Task: estimate the r²SCAN ΔSCF on r²SCAN+rVV10 geometries result for an N atom (in C4H12NSi; bonded to 2 C and Si; accepting an H bond from O) of the adsorbed product of the step O-H* + SiMe2(NMe2)2 → O-SiMe2(NMe2)* + HNMe2 on amorphous SiO<sub>2</sub> with 4.1 OH groups/nm² (surface concentration Γ = 0.69 nm⁻²) (remark: not checked against measurements; one small patch, and a learned potential made the glass; the surface is metastable, as it has a lower form; the product may have lower forms).
Answer: N 1s core-level shift with respect to N bound to 2 C and Si in gaseous bis(dimethylamino)dimethylsilane 0.98 eV, N 1s core-level shift in the initial-state approximation, referenced to N bonded to 2 C and Si in gaseous Me2Si(NMe2)2 1.66 eV and core-hole screening component of the N 1s XPS chemical shift (relative to N with 2 C and one Si as bonded neighbors in SiMe2(NMe2)2 vapor) -0.68 eV